Computed values

We ran LAK on r2SCAN geometries on an In atom (bonded to 6 O; 3.77 Å from the defect) at interstitial H (charge -1; as H on metal; nearest metals Zn at 1.6 Å, Ga at 2.4 Å, Ga at 2.6 Å, Zn at 3.3 Å and Zn at 3.4 Å) in non-crystalline InGaZnO4 formed by cooling at 270 kelvin per picosecond (remark: such values missed their lab check, which had only other elements; a learned potential made the glass; usually not the lowest form at this charge; includes a lasting rearrangement of the glass) and found that its nuclear quadrupole interaction constant C_Q(¹¹⁵In) is 168 MHz.